Calculated properties

r2SCAN predicts that an O atom (neighbours Zn at 1.94 Å (which has 4 O), Zn at 2.13 Å (4 O), In at 2.14 Å (6 O), In at 2.22 Å (3 O); 2.91 Å from the defect) at an O vacancy with one H 2.6 Å away (charge -1; as H on metal; the missing O was bonded to 2 In and 1 Zn; the metals nearest to the vacant site are In at 1.5 Å, In at 1.9 Å, Zn at 3.3 Å, Zn at 3.4 Å and Zn at 3.5 Å) in low-density non-crystalline InGaZnO4 (mass density 5.53 g/cm³) (remark: such values missed their lab check; a learned potential made the glass; the structure isn't a minimum in HSE06; metals trap two of the electrons, and in HSE06 such forms are almost never as stable as charge +1) has a C_Q (e²qQ/h) of ¹⁷O of 1.89 MHz and an electric field gradient asymmetry parameter of 0.64.
r2SCAN predicts that an O atom (bonded to 3 In and 1 Zn; 3.85 Å from the defect) at an O vacancy holding one H (charge +1; as H on metal; the missing O was bonded to 3 In; nearest metals In at 1.9 Å, In at 2.0 Å, In at 2.1 Å, Zn at 3.5 Å and In at 3.5 Å) in amorphous In-Zn oxide (In:Zn = 5:1) (remark: such values missed their lab check; a learned potential made the glass) has a C_Q (e²qQ/h) of ¹⁷O of -2.27 MHz and an electric field gradient asymmetry parameter of 0.64.
r2SCAN with semicore states gives an O atom (bonded to 2 In and 1 Ga at 1.78 to 2.13 Å) in amorphous In-Ga-Zn-O (In:Ga:Zn = 1:3:2) (sample 8, generated by quenching, no defect introduced) (remark: such values missed their lab check; a learned potential made the glass) a C_Q (e²qQ/h) of ¹⁷O of 5.77 MHz.
r2SCAN gives an O atom (bonded to 3 In and 1 Ga; 2.68 Å from the defect) at an O vacancy holding one H (charge +1; as H on metal; the missing O was bonded to 2 In and 1 Ga; nearest metals In at 2.0 Å, Ga at 2.0 Å, In at 2.1 Å, Ga at 3.2 Å and Zn at 3.6 Å) in amorphous In-Ga-Zn-O (In:Ga:Zn = 2:1:2) (remark: such values missed their lab check; a learned potential made the glass; includes a lasting rearrangement of the glass) a C_Q (e²qQ/h) of ¹⁷O of 2.44 MHz and an electric field gradient asymmetry parameter of 0.30.
LAK on r2SCAN geometries gives an O atom (neighbours Zn at 2.00 Å (which has 3 O), Zn at 2.04 Å (4 O), In at 2.12 Å (5 O), In at 2.17 Å (6 O); 2.07 Å from the defect) at an O vacancy holding one H (charge +1; as H on metal; the missing O was bonded to 3 In and 1 Zn; nearest metals In at 2.0 Å, In at 2.3 Å, Zn at 2.6 Å, In at 2.7 Å and In at 3.6 Å) in indium zinc oxide (amorphous, 1 In per 3 Zn) (remark: such values missed their lab check; a learned potential made the glass) a C_Q (e²qQ/h) of ¹⁷O of -3.07 MHz and an electric field gradient asymmetry parameter of 0.75.
LAK on r2SCAN geometries gives an O atom (bonded to 1 In and 3 Zn; 3.80 Å from the defect) at an O vacancy holding two H (charge +2; as one H on metal and a hydroxyl; the missing O was bonded to 4 In; nearest metals In at 2.2 Å, In at 2.2 Å, In at 2.5 Å, Zn at 3.0 Å and In at 3.1 Å) in amorphous In-Ga-Zn-O (In:Ga:Zn = 2:1:3) (remark: such values missed their lab check; a learned potential made the glass; includes a lasting rearrangement of the glass) a C_Q (e²qQ/h) of ¹⁷O of -1.71 MHz.
r2SCAN gives an O atom (bonded to 4 Zn; 2.89 Å from the defect) at an O vacancy (charge 0; the missing O was bonded to 1 Ga and 3 Zn; nearest metals Zn at 1.5 Å, Ga at 1.7 Å, Zn at 2.2 Å, Zn at 2.2 Å and Zn at 3.3 Å) in gallium zinc oxide (amorphous, 1 Ga per 2 Zn) (remark: such values missed their lab check; a learned potential made the glass; the sign means little, as η is near 1) a C_Q (e²qQ/h) of ¹⁷O of 1.25 MHz and an electric field gradient asymmetry parameter of 1.
HSE06 on r2SCAN geometries predicts that an O atom (bonded to 3 In; to 3 In and 1 Ga without the defect; 3.65 Å from the defect) at an O vacancy holding one H (charge -1; as H on metal; the missing O was bonded to 3 In and 1 Ga; nearest metals Ga at 1.7 Å, In at 2.0 Å, In at 2.4 Å, In at 2.7 Å and In at 2.9 Å) in indium gallium oxide (amorphous, 1 In per 1 Ga) (remark: such values missed their lab check; a learned potential made the glass; the structure isn't a minimum in HSE06; it may ionize in a larger cell; metals trap two of the electrons, and in HSE06 such forms are almost never as stable as charge +1) has a C_Q (e²qQ/h) of ¹⁷O of 3.23 MHz.
r2SCAN gives an O atom (bonded to 3 Ga; 3.83 Å from the defect) at interstitial H (charge -1; as H on metal; nearest metals Zn at 1.6 Å, Zn at 1.7 Å, Zn at 2.8 Å, Ga at 3.0 Å and Zn at 3.1 Å) in gallium zinc oxide (amorphous, 2 Ga per 1 Zn) (remark: such values missed their lab check; a learned potential made the glass; usually not the lowest form at this charge) a C_Q (e²qQ/h) of ¹⁷O of 5.75 MHz and an electric field gradient asymmetry parameter of 0.17.
HSE06 on r2SCAN geometries predicts that an O atom (bonded to 1 In, 1 Ga and 1 Zn; 1.75 Å from the defect) at interstitial H (charge -1; as a hydroxyl; nearest metals Zn at 2.5 Å, Ga at 2.7 Å, In at 2.7 Å, Zn at 2.7 Å and In at 2.9 Å) in amorphous In-Ga-Zn-O (In:Ga:Zn = 3:1:1) (remark: such values missed their lab check; a learned potential made the glass; it may ionize in a larger cell; metals trap two of the electrons, and in HSE06 such forms are almost never as stable as charge +1) has a C_Q (e²qQ/h) of ¹⁷O of 3.94 MHz.
HSE06 on r2SCAN geometries gives an O atom (bonded to 2 In and 2 Ga; 3.68 Å from the defect) at an O vacancy with one H 3.5 Å away (charge -1; as H on metal; the missing O was bonded to 3 In and 1 Zn; the metals nearest to the vacant site are In at 1.9 Å, In at 2.2 Å, In at 2.2 Å, In at 2.4 Å and Zn at 2.9 Å) in amorphous In-Ga-Zn oxide (In:Ga:Zn = 4:2:3) (remark: such values missed their lab check; a learned potential made the glass; it may ionize in a larger cell; metals trap two of the electrons, and in HSE06 such forms are almost never as stable as charge +1) a C_Q (e²qQ/h) of ¹⁷O of 1.81 MHz.
r2SCAN with semicore states predicts that an O atom (bonded to 1 In and 2 Ga at 1.82 to 2.15 Å) in amorphous In-Ga-Zn-O (In:Ga:Zn = 1:4:1) (sample 3, generated by quenching, no defect introduced) (remark: such values missed their lab check; a learned potential made the glass) has a C_Q (e²qQ/h) of ¹⁷O of 4.71 MHz.
LAK on r2SCAN geometries gives an O atom (bonded to 1 In and 2 Ga at 1.87 to 2.19 Å) in indium gallium oxide (amorphous, 1 In per 2 Ga) (sample 6, generated by quenching, no defect introduced) (remark: such values missed their lab check; a learned potential made the glass) a C_Q (e²qQ/h) of ¹⁷O of 4.75 MHz.
r2SCAN gives an O atom (neighbours Zn at 1.97 Å (which has 4 O), Zn at 2.01 Å (4 O), In at 2.09 Å (5 O), In at 2.24 Å (5 O); 2.53 Å from the defect) at an O vacancy with one H 2.4 Å away (charge -1; as H on metal; the missing O was bonded to 2 In and 2 Zn; the metals nearest to the vacant site are In at 1.8 Å, Zn at 2.2 Å, In at 2.4 Å, Zn at 2.4 Å and Zn at 3.5 Å) in indium zinc oxide (amorphous, 1 In per 2 Zn) (remark: such values missed their lab check; a learned potential made the glass; it may ionize in a larger cell; metals trap two of the electrons, and in HSE06 such forms are almost never as stable as charge +1) a C_Q (e²qQ/h) of ¹⁷O of 1.39 MHz and an electric field gradient asymmetry parameter of 0.12.
LAK on r2SCAN geometries predicts that an O atom (bonded to 3 In at 2.06 to 2.13 Å) in indium zinc oxide (amorphous, 2 In per 1 Zn) (sample 8, generated by quenching, no defect introduced) (remark: such values missed their lab check; a learned potential made the glass) has a C_Q (e²qQ/h) of ¹⁷O of 3.48 MHz.
HSE06 on r2SCAN geometries gives an O atom (bonded to 1 In and 2 Zn; 3.00 Å from the defect) at interstitial H (charge -1; as H on metal; nearest metals Zn at 1.6 Å, In at 2.0 Å, Zn at 2.4 Å, Zn at 2.7 Å and Zn at 3.1 Å) in amorphous In-Zn oxide (In:Zn = 1:1) (remark: such values missed their lab check; a learned potential made the glass; usually not the lowest form at this charge; includes a lasting rearrangement of the glass; the sign means little, as η is near 1) a C_Q (e²qQ/h) of ¹⁷O of 1.76 MHz.
r2SCAN predicts that an O atom (bonded to 1 In and 2 Ga; 2.88 Å from the defect) at interstitial H (charge +1; as a hydroxyl; nearest metals Ga at 2.3 Å, Ga at 2.5 Å, In at 2.5 Å, Ga at 2.6 Å and Ga at 3.0 Å) in amorphous In-Ga oxide (In:Ga = 1:5) (remark: such values missed their lab check; a learned potential made the glass) has a C_Q (e²qQ/h) of ¹⁷O of 4.06 MHz and an electric field gradient asymmetry parameter of 0.16.
r2SCAN gives an O atom (bonded to 1 In, 1 Ga and 1 Zn; 2.70 Å from the defect) at an O vacancy holding one H (charge -1; as H on metal; the missing O was bonded to 2 In and 1 Ga; nearest metals In at 1.6 Å, Ga at 2.4 Å, In at 2.4 Å, Ga at 2.8 Å and Zn at 3.1 Å) in amorphous In-Ga-Zn-O (In:Ga:Zn = 2:3:1) (remark: such values missed their lab check; a learned potential made the glass; metals trap two of the electrons, and in HSE06 such forms are almost never as stable as charge +1) a C_Q (e²qQ/h) of ¹⁷O of 5.31 MHz and an electric field gradient asymmetry parameter of 0.51.
r2SCAN with semicore states gives an O atom (bonded to 1 In and 3 Ga at 1.95 to 2.38 Å) in amorphous In-Ga oxide (In:Ga = 2:1) (defect-free, quenched sample 8) (remark: such values missed their lab check; a learned potential made the glass) a C_Q (e²qQ/h) of ¹⁷O of -2.20 MHz.
HSE06 on r2SCAN geometries gives an O atom (bonded to 4 Zn; 3.98 Å from the defect) at an O vacancy holding two H (charge +2; as one H on metal and a hydroxyl; the missing O was bonded to 2 In and 2 Zn; nearest metals Zn at 1.8 Å, In at 2.4 Å, In at 2.4 Å, Zn at 2.8 Å and Zn at 3.6 Å) in indium zinc oxide (amorphous, 1 In per 5 Zn) (remark: such values missed their lab check; a learned potential made the glass) a C_Q (e²qQ/h) of ¹⁷O of 1.94 MHz.
LAK on r2SCAN geometries predicts that an O atom (bonded to 4 In; 3.98 Å from the defect) at interstitial H (charge +1; as a hydroxyl; nearest metals In at 2.5 Å, In at 2.6 Å, In at 2.6 Å, In at 3.0 Å and In at 3.4 Å) in a-In2O3 (remark: such values missed their lab check; a learned potential made the glass) has a C_Q (e²qQ/h) of ¹⁷O of 2.47 MHz.
r2SCAN with semicore states predicts that an O atom (bonded to 1 In and 2 Ga at 1.85 to 2.11 Å) in amorphous In-Ga-Zn oxide (In:Ga:Zn = 1:2:1) (defect-free, quenched sample 8) (remark: such values missed their lab check; a learned potential made the glass) has a C_Q (e²qQ/h) of ¹⁷O of 4.95 MHz.
LAK on r2SCAN geometries gives an O atom (bonded to 3 In and 1 Ga at 1.88 to 2.29 Å) in indium gallium oxide (amorphous, 3 In per 1 Ga) (sample 5, generated by quenching, no defect introduced) (remark: such values missed their lab check; a learned potential made the glass) a C_Q (e²qQ/h) of ¹⁷O of 1.68 MHz.
LAK on r2SCAN geometries predicts that an O atom (bonded to 3 Ga at 1.86 to 1.98 Å) in a-Ga2O3 (sample 8, generated by quenching, no defect introduced) (remark: such values missed their lab check; a learned potential made the glass) has a C_Q (e²qQ/h) of ¹⁷O of 3.91 MHz.
r2SCAN predicts that an O atom (neighbours Zn at 1.88 Å (which has 4 O), Zn at 2.01 Å (4 O), In at 2.17 Å (4 O), In at 2.38 Å (4 O); 2.62 Å from the defect) at an O vacancy holding one H (charge -1; as H on metal; the missing O was bonded to 1 In, 1 Ga and 2 Zn; nearest metals Ga at 1.9 Å, Zn at 2.1 Å, In at 2.4 Å, Zn at 2.6 Å and In at 3.3 Å) in amorphous In-Ga-Zn oxide (In:Ga:Zn = 1:1:4) (remark: such values missed their lab check; a learned potential made the glass; it may ionize in a larger cell; metals trap two of the electrons, and in HSE06 such forms are almost never as stable as charge +1) has a C_Q (e²qQ/h) of ¹⁷O of -1.91 MHz and an electric field gradient asymmetry parameter of 0.82.
r2SCAN gives an O atom (bonded to 3 In and 1 Zn; 3.21 Å from the defect) at an O vacancy (charge 0; the missing O was bonded to 3 In and 1 Zn; nearest metals In at 2.1 Å, In at 2.1 Å, Zn at 2.6 Å, In at 2.9 Å and Zn at 3.7 Å) in amorphous In-Ga-Zn-O (In:Ga:Zn = 10:1:1) (remark: such values missed their lab check; a learned potential made the glass) a C_Q (e²qQ/h) of ¹⁷O of 3.25 MHz and an electric field gradient asymmetry parameter of 0.33.
HSE06 on r2SCAN geometries predicts that an O atom (bonded to 1 In, 1 Ga and 2 Zn; 2.81 Å from the defect) at an O vacancy (charge 0; the missing O was bonded to 2 In, 1 Ga and 1 Zn; nearest metals Ga at 1.6 Å, In at 1.9 Å, Zn at 2.3 Å, In at 2.7 Å and Ga at 3.0 Å) in amorphous In-Ga-Zn-O (In:Ga:Zn = 1:1:2) (remark: such values missed their lab check; a learned potential made the glass; includes a lasting rearrangement of the glass) has a C_Q (e²qQ/h) of ¹⁷O of 2.26 MHz.
r2SCAN predicts that an O atom (bonded to 3 Ga; 3.99 Å from the defect) at an O vacancy (charge 0; the missing O was bonded to 3 Ga; nearest metals Ga at 1.3 Å, Ga at 1.4 Å, Ga at 3.0 Å, Ga at 3.2 Å and Ga at 3.5 Å) in gallium zinc oxide (amorphous, 5 Ga per 1 Zn) (remark: such values missed their lab check; a learned potential made the glass; includes a lasting rearrangement of the glass) has a C_Q (e²qQ/h) of ¹⁷O of 6.02 MHz and an electric field gradient asymmetry parameter of 0.77.
LAK on r2SCAN geometries gives an O atom (bonded to 1 Ga and 2 Zn; 3.12 Å from the defect) at an O vacancy (charge 0; the missing O was bonded to 1 Ga and 2 Zn; nearest metals Ga at 1.5 Å, Zn at 1.6 Å, Zn at 1.7 Å, Zn at 3.5 Å and Zn at 3.6 Å) in amorphous Ga-Zn oxide (Ga:Zn = 1:1) (remark: such values missed their lab check; a learned potential made the glass) a C_Q (e²qQ/h) of ¹⁷O of 4.02 MHz.
LAK on r2SCAN geometries gives an O atom (bonded to 3 In and 1 Zn at 2.01 to 2.24 Å) in amorphous In-Ga-Zn-O (In:Ga:Zn = 5:1:3) (sample 6, generated by quenching, no defect introduced) (remark: such values missed their lab check; a learned potential made the glass) a C_Q (e²qQ/h) of ¹⁷O of -2.21 MHz.
r2SCAN predicts that an O atom (bonded to 3 In and 1 Ga; 3.72 Å from the defect) at interstitial H (charge -1; as a hydroxyl; nearest metals In at 2.6 Å, In at 2.7 Å, In at 2.8 Å, Zn at 3.2 Å and In at 3.2 Å) in amorphous In-Ga-Zn-O (In:Ga:Zn = 4:1:1) (remark: such values missed their lab check; a learned potential made the glass; it may ionize in a larger cell; metals trap two of the electrons, and in HSE06 such forms are almost never as stable as charge +1) has a C_Q (e²qQ/h) of ¹⁷O of 1.93 MHz and an electric field gradient asymmetry parameter of 0.73.
r2SCAN predicts that an O atom (bonded to 1 Ga and 3 Zn; 3.64 Å from the defect) at an O vacancy holding one H (charge +1; as H on metal; the missing O was bonded to 1 Ga and 3 Zn; nearest metals Ga at 1.8 Å, Zn at 2.0 Å, Zn at 2.3 Å, Zn at 2.8 Å and Ga at 3.4 Å) in amorphous In-Ga-Zn-O (In:Ga:Zn = 1:3:6) (remark: such values missed their lab check; a learned potential made the glass; the sign means little, as η is near 1) has a C_Q (e²qQ/h) of ¹⁷O of -2.03 MHz and an electric field gradient asymmetry parameter of 0.90.